SnSSe, sheet | r²SCAN (remark: doubtful) | electron affinity χ: 5.42 eV